Computed values

formula; space group; system; theory; remark; result
bare Ge(100) with asymmetric dimers in a p(2×2) arrangement; -; reaction ZrCl4 → ZrCl3* + Cl* (dissociative adsorption), surface supercell of 1.28 nm²; r2SCAN+rVV10; -; "interatomic distance of the newly created Zr-Ge bond in the reaction product 2.67 Å; interatomic distance of the newly created Cl-Ge bond in the reaction product 2.20 Å"
Ni(CO)4(ads) → Ni(CO)3(ads) + CO(ads) on mixed-terminated (Al/Ni) NiAl(110); -; -; harmonic transition-state theory on optB88-vdW//rev-vdW-DF2; "the same calculation in rev-vdW-DF2 missed its lab check on barriers; no saddle was found on the path"; "common logarithm of the rate constant of the back reaction in s⁻¹ per site, at 300 °C and unit coverages 9.8; log10 of the reactive uptake coefficient per gas-surface collision at T = 300 °C 0.0"
(V_O + 2F) defect near the interface of Al2O3 with the GaN(0001) substrate; -; depth 1.1 Å in a-Al2O3 from interface 2 with the N face (000-1) of GaN; DFT-HSE06; "one site in one model; a nearby site is lower; a lower state of another sort isn't counted; a lower structure may be missing; not checked against measurements"; binding energy (positive if bound) relative to 2 separate atoms of interstitial F 5.2 Å into the amorphous Al2O3 (Fermi level at the VBM of GaN) 3.60 eV
adsorbate-free anatase TiO2(101); -; reaction N2H4 → NHNH2* + H* (dissociative adsorption), simulation cell of area 1.16 nm²; transition-state theory on rev-vdW-DF2//r2SCAN+rVV10; "r2SCAN+rVV10 missed its lab check on barriers; a higher saddle may lie on the way"; "log_10 r for barrier crossing from the gas phase (r in s⁻¹ per unoccupied site, p = 1 Torr, T = 300 °C) 4.2; log_10 r for barrier crossing from the gas phase (r in s⁻¹ per unoccupied site, p = 1 Torr, T = 400 °C) 3.8; log10 of the rate constant (s⁻¹) for reaction from the adsorbed state at 100 °C 0.6; log10 of the rate constant (s⁻¹) for reaction from the adsorbed state at 200 °C 3.0; log10 of the rate constant (s⁻¹) for reaction from the adsorbed state at 300 °C 4.6; log10 of the rate constant (s⁻¹) for reaction from the adsorbed state at 400 °C 5.7"
amorphous InGaO_x (In/Ga = 1/2); -; "Ga atom (bonded to 4 O; to 5 O without the defect; 3.93 Å from the defect) at an O vacancy holding one H (charge -1; as H on metal; the missing O was bonded to 3 Ga; nearest metals Ga at 2.0 Å, Ga at 2.0 Å, Ga at 2.6 Å, In at 3.2 Å and Ga at 3.3 Å)"; LAK on r2SCAN geometries; "such values missed their lab check; a learned potential made the glass; metals trap two of the electrons, and in HSE06 such forms are almost never as stable as charge +1"; ⁷¹Ga NMR quadrupolar coupling parameter C_Q -18.8 MHz
reaction Ru(C6H6)(tmm)* → Ru(C6H6)* + tmm* on Ru(0001) precovered with 10.1 H per nm²; -; 1.59 nm² cell, tmm: trimethylenemethane; harmonic transition-state theory on RPBE//rev-vdW-DF2; "the barrier may be too high, as the path starts above the reactants' lowest state; the search may have missed a lower arrangement of the layer; the path may rise further; any barrier to entering the layer is left out; only an estimate, as no saddle converged; may be too fast, as any rise to the separated fragments isn't counted"; log10 of the reactive sticking probability at 300 °C, assuming no blocking by the layer -12.0
Ge_i near the HfO2/SiO2/Si0.75Ge0.25(001) interface (Si0.75Ge0.25 strained to Si); -; 0.9 Å into the Si0.75Ge0.25 from interface 4, the lower (001) face of Si0.75Ge0.25 against SiO2, bonded to 3 O at charge +2, bonded to 2 Si at charge -1; TASK; "one site in one model; shallow levels aren't counted"; charge state stable throughout the band gap of Si0.75Ge0.25 0.00 e
(NH2 + H)/Si(100)-(2×1) (one pair per dimer, all NH2 on one side of the row); -; "O atom (bonded to 2 Si of the surface; O-surface Si 1.63 to 1.71 Å) of reacted RuO4 (split into ORu (on Si) and 3 × O (on Si)), areal coverage of 0.85 per square nanometer"; PBEsol ΔSCF on r2SCAN+rVV10 geometries; "not checked against measurements; other products may be lower"; O 1s binding energy minus that of O bonded to Ru in gaseous RuO4 -4.37 eV
m-HfO2; -; Hg incorporated on the Hf sublattice (HgHf), charge -3, spin 1/2, about C1 symmetry, nucleus: O with 2 Hf at 1.93 to 2.02 Å and 1 Hg at 2.31 Å, 2.31 Å from the atom with the most spin; DFT-HSE06; this charge is never the stable one; "¹⁷O principal hyperfine coupling constant (smallest in magnitude) -71.1 MHz; ¹⁷O principal hyperfine coupling constant (middle by magnitude) -71.4 MHz; principal component of A(¹⁷O) with the largest absolute value -90.0 MHz; core-polarisation term of the isotropic ¹⁷O HFCC 3.96 MHz"
the reaction CoCp2(g) + 5 HCHO(g) → Co(s) + 5 C2H2(g) + 5 CO(g) + 5 H2(g); -; -; optB88-vdW//rev-vdW-DF2; this method missed its lab check, putting depositions too far uphill; "reaction energy from total electronic energies 11.65 eV; free energy change of the reaction at 200 °C, 1 bar of each gas 4.19 eV; free energy change of the reaction at 300 °C, 1 bar of each gas 2.89 eV; free energy change of the reaction at 400 °C, 1 bar of each gas 1.59 eV"
beta-Ga2O3 (010) (clean surface); -; "surface Ga atom (bonded to 2 O, and to 2 F of the adsorbate; 0.2 Å below the adsorbate-free surface's top heavy atom) beside reacted NF3 (split into NO (with O from the slab, with no bond to the surface) and 3 × F (on Ga)), areal coverage of 0.73 per square nanometer"; r2SCAN ΔSCF on r2SCAN+rVV10 geometries; "its lab check passed, but had no case like this; the surface is metastable, as it has a lower form; its calibration, in a metal, may not carry over; other products may be lower"; Ga 2p3/2 BE (vs. E_vac of the adsorbate-free surface, one-point calibration to experiment) 1124.39 eV
Zn-O bond-breaking reaction between HF and Zn(OH)(H2O)2-OSn(OH)3 in water (model cluster for oxides of In, Ga, Zn or Sn, including IGZO and ITO); -; 3 additional explicit water molecules, 1 M etchant, pathway in which the metal first binds the incoming group; ωB97M-V/C-PCM//B3LYP-D4; "this method missed its lab check; includes the metal's uptake of water; the metal may hold too few waters; forms with a further bridge, which can be much lower, were left out"; "G(reactant complex) − G(separated reactants) at 25 °C -122.4 kJ/mol; relative Gibbs energy of TS1 (Zn-F formation, 25 °C, separated reactants taken as zero) -112.1 kJ/mol; Gibbs free energy change ΔG on going from the separated reactants to the second TS (Zn–O scission) at 25 °C -92.2 kJ/mol; free energy of the product complex with respect to the isolated reactants at 25 °C -111.5 kJ/mol"
regular Si-O bond near the Hf0.5Zr0.5O2(100) (orthorhombic)/SiO2 (amorphous) interface; -; 0.1 Å into the amorphous SiO2 from interface 2, total charge 0, reaction: among the atoms of Si-O + H2, a step that breaks Si-O and H-H and forms Zr-O, Si-H and O-H; RPBE; "one path at one site in one model; not checked against measurements"; total-energy change from initial to final state 2.02 eV
amorphous In-Zn oxide (In:Zn = 1:2); -; "O atom (of a hydroxyl; neighbours Zn at 1.97 Å (which has 4 O), Zn at 2.19 Å (5 O); H at 0.976 Å; 0.98 Å from the defect) at interstitial H (charge -1; as a hydroxyl; nearest metals Zn at 2.4 Å, Zn at 2.5 Å, Zn at 2.5 Å, Zn at 2.5 Å and In at 3.1 Å)"; DFT-r2SCAN; "not checked against measurements; a learned potential made the glass; it may ionize in a larger cell; metals trap two of the electrons, and in HSE06 such forms are almost never as stable as charge +1; includes a lasting rearrangement of the glass; without the cell's charged background, about 0.2 eV higher per unit of positive charge; with the core hole its sign may differ"; "initial-state O 1s core-level shift (CLS) from the mean O binding energy in the defect-free film -0.05 eV; initial-state ΔBE(O 1s) vs. the same atom without the defect 0.13 eV"
substrate-free Hf0.5Zr0.5O2 film with a thickness of 6 cation layers, cut parallel to the (111) plane of the polar Pca21 crystal; -; polar axis c, Hf and Zr in alternate planes, with 1 × (OH⁻ added on the positive face and H⁺ added on the negative face), doped with 2 Gd for Hf and 1 O vacancy per 45 Å² cell, dopants in the outermost cation layer at the polarization's positive face; r2SCAN+rVV10; "this method missed its lab check; includes a lasting rearrangement of the host; the doped film is only metastable with the dopants in the middle"; ΔE_seg with respect to the film centre (negative favours segregation) -1.192 eV per Gd
wurtzite AlN; P63mc; Ca on Al's site next to Zn on Al's site, charge 0, spin 1, about C1 symmetry, nucleus: Al with 4 N at 1.86 to 1.90 Å, 1.9 Å from the atom with the most spin, the higher in isotropic coupling's size of 2 such; r2SCAN on HSE06 geometries; the isotropic part lacks core polarization; "isotropic hyperfine parameter a for ²⁷Al -12.8 MHz; b(²⁷Al) = (A∥ − A_iso)/2 0.25 MHz"
amorphous In-Ga-Zn oxide (In:Ga:Zn = 5:1:6); -; "O atom (neighbours Ga at 1.84 Å (which has 4 O), Zn at 2.01 Å (4 O), In at 2.11 Å (5 O); 3.6 Å from the defect) at an O vacancy holding one H (charge -1; as H on metal; the missing O was bonded to 4 Zn; nearest metals Zn at 1.8 Å, Zn at 1.9 Å, Zn at 2.1 Å, Zn at 2.1 Å and Ga at 3.5 Å)"; HSE06 on r2SCAN geometries; "such values missed their lab check; a learned potential made the glass; it may ionize in a larger cell; metals trap two of the electrons, and in HSE06 such forms are almost never as stable as charge +1"; "¹⁷O C_Q 5.69 MHz; asymmetry parameter η of the electric field gradient tensor 0.45"
amorphous GaZnO_x (Ga/Zn = 2/1); -; "O atom (bonded to 3 Ga; 2.45 Å from the defect) at an O vacancy holding one H (charge -1; as H on metal; the missing O was bonded to 3 Ga; nearest metals Ga at 1.5 Å, Ga at 1.7 Å, Ga at 2.1 Å, Zn at 3.6 Å and Ga at 3.6 Å)"; DFT-r2SCAN; "not checked against measurements; a learned potential made the glass; metals trap two of the electrons; without the cell's charged background, about 0.2 eV higher per unit of positive charge; with the core hole its sign may differ"; "initial-state O 1s core-level shift (CLS) from the mean O binding energy in the defect-free film 0.37 eV; initial-state ΔBE(O 1s) vs. the same atom without the defect -0.33 eV"
NbSi2; P6222; vacancy-mediated migration of Ni, on the Nb sublattice, in a pair with one Nb vacancy; DFT-r2SCAN; -; "net Bader charge of the Ni atom in the transition state -0.20 e; transition-state nickel magnetic moment 0 μ_B; relaxation volume at the saddle point -2.3 Å3; minimum Ni-Si distance at the transition state 2.43 Å; minimum Ni-Nb distance at the transition state 2.91 Å"
PtAl2; Fm-3m; Re migration by the vacancy mechanism, on Al's site, paired with a vacancy of Al; RPBE on r2SCAN geometries; a structure wasn't relaxed in its final electronic state; transition-state rhenium magnetic moment 0.3 μ_B
a single Ru adatom on one layer of pseudomorphic Ru on Pt(111); -; -; transition-state theory on PBEsol; "not checked against measurements; a lower route may have been missed; the added element's arrangement is assumed; the prefactor is assumed, and may be tenfold off"; "rate constant kex(25 °C) per path for exchange with a surface atom 7.8e-11 s⁻¹; rate constant kex(100 °C) per path for exchange with a surface atom 2.8e-06 s⁻¹; rate constant kex(250 °C) per path for exchange with a surface atom 0.42 s⁻¹; rate constant kex(400 °C) per path for exchange with a surface atom 310 s⁻¹"
SiF2I adsorbed on tetragonal MoSi2(110) with mixed Mo/Si termination; -; -; rev-vdW-DF2; this method missed its lab check; formation energy w.r.t. HF(g) + SiH4(g) + HI(g) + H2(g) -5.14 eV
aqueous [TaO(HPO4)(OH)3(H2O)]²⁻; -; "octahedral, singlet, ligand bound by 1 phosphoryl O, protonated at phosphoryl O; ligand, in any protonation state: phosphate"; ωB97M-V/SMD//B3LYP-D4 with 12 explicit outer waters; -; combined IAO charge of all outer-sphere H2O molecules -0.50 e
β-Si3N4(0001) with 6.0 NH2 and 6.0 NH per nm²; -; "band of the rock of CH3 bonded to C (mixed with the rock of CH2 bonded to C and Ru; the lower in wavenumber of 2 such; 2 modes per cell) at the reacting site after the step Ru(dmbd)(CO)3 → Ru(dmbd)(CO)2* + CO (dmbd = 2,3-dimethylbutadiene), 1.5 nm² cell"; r2SCAN+rVV10; "not checked against measurements; the product may have lower forms"; IR intensity per cell from the dynamic dipole normal to the surface 1.5 km/mol